crystal; space group; system; functional; remark; result
m-HfO₂; -; point defect Pd(Hf), charge -3, spin 1/2, about C1 symmetry, nucleus: O with 4 Hf at 2.08 to 2.32 Å, 4.56 Å from the atom with the most spin; r²SCAN on HSE06 geometries; in a test radical the isotropic part was over 25% off the all-electron value; "isotropic ¹⁷O hyperfine constant A_iso -4.50 MHz; ¹⁷O anisotropic hfi parameter (A∥ − a)/2 -1.03 MHz"
alpha-Al₂O₃; -; point defect Niᵢ, charge +3, spin 1/2, about Ci symmetry, nucleus: O with 4 Al at 1.89 to 2.09 Å and 1 Ni at 1.98 Å, 1.98 Å from the atom with the most spin, mean of 2 alike; PBEsol on HSE06 geometries; -; "isotropic ¹⁷O hyperfine constant A_iso -44.5 MHz; ¹⁷O anisotropic hfi parameter (A∥ − a)/2 -22.5 MHz; electric quadrupole interaction constant eQV_zz/h of O-17 2.41 MHz; Voronoi spin population of the atom 0.130 electrons"
monoclinic ZrO2; P21/c; Bi on Zr's site, charge 0, spin 1/2, about C1 symmetry, nucleus: O with 2 Zr at 2.07 to 2.09 Å and 1 Bi at 2.20 Å, 2.2 Å from the atom with the most spin; PBEsol on HSE06 geometries; this charge is never the stable one; "isotropic ¹⁷O hyperfine constant A_iso -9.77 MHz; ¹⁷O anisotropic hfi parameter (A∥ − a)/2 -11.9 MHz; electric quadrupole interaction constant eQV_zz/h of O-17 -2.19 MHz; Voronoi spin population of the atom 0.076 electrons"